Formula, Space group, Theory, Result
tetragonal Pd5GaSe, P4/mmm, DFT (r2SCAN), plasma energy 3.28 eV; Fermi-surface rms average of v_F 3.36 ×10⁵ m/s; ρ·λ 17.5 ×10⁻¹⁶ Ω m²; lowest Drude plasma frequency 3.27 eV; maximum plasma energy ħω_p 3.28 eV; ρλ along the most favorable axis 17.1 ×10⁻¹⁶ Ω m²
Ba3Ga8Sn3, C2/m, DFT (r2SCAN), plasma energy 3.74 eV; Fermi-surface rms average of v_F 6.46 ×10⁵ m/s; ρ·λ 24.8 ×10⁻¹⁶ Ω m²; lowest Drude plasma frequency 3.40 eV; maximum plasma energy ħω_p 4.11 eV; ρλ along the most favorable axis 21.2 ×10⁻¹⁶ Ω m²
tetragonal Ni9Sn2Sb, P4/mmm, DFT (r2SCAN), plasma energy 2.52 eV; Fermi-surface rms average of v_F 3.12 ×10⁵ m/s; ρ·λ 25.3 ×10⁻¹⁶ Ω m²; lowest Drude plasma frequency 2.22 eV; maximum plasma energy ħω_p 2.65 eV; ρλ along the most favorable axis 22.7 ×10⁻¹⁶ Ω m²
NiAuZn3, P21/m, DFT (r2SCAN), plasma energy 6.04 eV; Fermi-surface rms average of v_F 8.32 ×10⁵ m/s; ρ·λ 11.7 ×10⁻¹⁶ Ω m²; lowest Drude plasma frequency 5.00 eV; maximum plasma energy ħω_p 6.79 eV; ρλ along the most favorable axis 9.76 ×10⁻¹⁶ Ω m²
orthorhombic HfNbMo, Amm2, DFT (r2SCAN), plasma energy 3.93 eV; Fermi-surface rms average of v_F 3.51 ×10⁵ m/s; ρ·λ 12.1 ×10⁻¹⁶ Ω m²; lowest Drude plasma frequency 2.26 eV; maximum plasma energy ħω_p 4.62 eV; ρλ along the most favorable axis 8.83 ×10⁻¹⁶ Ω m²
CsCl-type ScAl, -, DFT (r2SCAN), plasma energy 3.67 eV; Fermi-surface rms average of v_F 5.25 ×10⁵ m/s; ρ·λ 19.6 ×10⁻¹⁶ Ω m²
monoclinic Zr4Co3, C2/m, DFT (r2SCAN), plasma energy 2.30 eV; Fermi-surface rms average of v_F 2.28 ×10⁵ m/s; ρ·λ 22.9 ×10⁻¹⁶ Ω m²; lowest Drude plasma frequency 1.83 eV; maximum plasma energy ħω_p 2.95 eV; ρλ along the most favorable axis 14.9 ×10⁻¹⁶ Ω m²
tetragonal Ni6Ga2N, P4/mmm, DFT (r2SCAN), plasma energy 2.87 eV; Fermi-surface rms average of v_F 2.15 ×10⁵ m/s; ρ·λ 14.7 ×10⁻¹⁶ Ω m²; lowest Drude plasma frequency 2.39 eV; maximum plasma energy ħω_p 3.08 eV; ρλ along the most favorable axis 12.7 ×10⁻¹⁶ Ω m²
tetragonal Hf4RhGa, I422, DFT (r2SCAN), plasma energy 3.19 eV; Fermi-surface rms average of v_F 3.72 ×10⁵ m/s; ρ·λ 19.1 ×10⁻¹⁶ Ω m²; lowest Drude plasma frequency 1.68 eV; maximum plasma energy ħω_p 4.99 eV; ρλ along the most favorable axis 8.12 ×10⁻¹⁶ Ω m²
La2Cu, I4/mmm, DFT (r2SCAN), plasma energy 4.02 eV; Fermi-surface rms average of v_F 4.26 ×10⁵ m/s; ρ·λ 14.3 ×10⁻¹⁶ Ω m²; lowest Drude plasma frequency 3.21 eV; maximum plasma energy ħω_p 4.37 eV; ρλ along the most favorable axis 11.7 ×10⁻¹⁶ Ω m²
YNi4Pt, F-43m, DFT (r2SCAN), plasma energy 3.21 eV; Fermi-surface rms average of v_F 2.20 ×10⁵ m/s; ρ·λ 12.4 ×10⁻¹⁶ Ω m²; transport spin polarization 0.0 %
triclinic Mn2Cu, P-1, DFT (r2SCAN), plasma energy 2.83 eV; Fermi-surface rms average of v_F 3.37 ×10⁵ m/s; ρ·λ 24.5 ×10⁻¹⁶ Ω m²; lowest Drude plasma frequency 2.07 eV; maximum plasma energy ħω_p 3.77 eV; ρλ along the most favorable axis 15.3 ×10⁻¹⁶ Ω m²
monoclinic Y8MgC4, C2/m, DFT (r2SCAN), plasma energy 1.59 eV; Fermi-surface rms average of v_F 2.11 ×10⁵ m/s; ρ·λ 45.4 ×10⁻¹⁶ Ω m²; lowest Drude plasma frequency 0.94 eV; maximum plasma energy ħω_p 2.32 eV; ρλ along the most favorable axis 23.3 ×10⁻¹⁶ Ω m²
cubic Mg3TiIr2, Fd-3m, DFT (r2SCAN), plasma energy 2.44 eV; Fermi-surface rms average of v_F 3.09 ×10⁵ m/s; ρ·λ 28.4 ×10⁻¹⁶ Ω m²
monoclinic CaMgAuIn, C2/m, DFT (r2SCAN), plasma energy 4.21 eV; Fermi-surface rms average of v_F 6.26 ×10⁵ m/s; ρ·λ 19.0 ×10⁻¹⁶ Ω m²; lowest Drude plasma frequency 3.75 eV; maximum plasma energy ħω_p 4.54 eV; ρλ along the most favorable axis 16.9 ×10⁻¹⁶ Ω m²
trigonal Cr5Se8, P-3m1, DFT (r2SCAN), plasma energy 1.92 eV; Fermi-surface rms average of v_F 3.29 ×10⁵ m/s; ρ·λ 46.5 ×10⁻¹⁶ Ω m²; lowest Drude plasma frequency 1.45 eV; maximum plasma energy ħω_p 2.12 eV; ρλ along the most favorable axis 38.5 ×10⁻¹⁶ Ω m²